compound  space group  system  method  remark  result
BiSbSTe2  -  atomically thin sheet  r2SCAN+D4  doubtful  ionization potential 5.29 eV
MoSeTe  -  atomically thin sheet, 180°-twisted bilayer, Te-on-Se stacking  DFT-HSE06  -  computed minimum vertical band gap 1.333 eV
CsRbSe  P4/nmm  1 + 1 superlattice  GW (G₀W₀@PBE)  -  computed Eg 3.28 eV
BaPbHfSnO6  P4/mmm  2 + 2 superlattice  DFT-r2SCAN  -  electron effective mass 0.44 mₑ
ordered Al0.5Ga0.5Sb  P-4m2  -  DFT-PBE  -  D_calc 4.687 g/cc; mean nearest-neighbour distance 2.695 angstrom; lattice parameter a 4.404 angstrom; unit-cell parameter c 6.215 angstrom; average distance between Al and its 4 nearest neighbours 2.695 angstrom
Cs2MgCdBr6  P-6m2  superlattice period 2 + 2  DFT-PBEsol  -  volume 32.9 Å^3/atom
ZnPb4  Ccce  -  DFT-PBE  -  volume 30.3 Å^3/atom
indium(II) telluride  -  atomically thin sheet, bilayer, one layer rotated by 180°, Te at the hollow site  DFT (LDA)  -  interlayer binding energy of the bilayer 0.234 J/m2
Pb2CSi  R3m  -  DFT-r2SCAN  -  density of states within about 0.4 eV of the Fermi energy 0.206 states/eV per atom
cubic Laves phase HfNi2  -  -  DFT-PBE  -  density of states within about 0.4 eV of the Fermi energy 0.765 states/eV per atom
HfMoC2  P-3m1  -  DFT-PBE  -  E_f -0.12 eV atom⁻¹
TaW3  R-3m  -  DFT-PBE  -  computed Eg 0.00 eV